| crystal | symmetry | method | ΔE_ads of undissociated CH4 at the RPBE level [eV] | dissociative chemisorption energy of CH4 with fragments on neighbouring sites at the RPBE level [eV] |
|---|---|---|---|---|
| tetragonal AcBiPdSb (001) | P4/nmm | RPBE | -0.07 | 1.11 |